DFT results

We ran r2SCAN meta-GGA on HfTi₂CN₂ [No. 139] and found that its electronic density of states near the Fermi level (within about 0.2 eV) is 0.364 states/eV per atom. We ran DFT (PBE) on the (100) face of NiIrSi₂ [No. 31] (5.2 Å film) and found that its electronic density of states near the Fermi level (within about 0.2 eV) is 0.452 states/eV per atom. We ran DFT (PBE) on the (101̄1) face of alpha-bismuth (11.3 Å film) (remark: doubtful) and found that its electronic density of states near the Fermi level (within about 0.2 eV) is 0.190 states/eV per atom. We ran PBE+D3(BJ) on SnTiZrSe₆ [No. 8] and found that its electronic density of states near the Fermi level (within about 0.2 eV) is 0.218 states/eV per atom.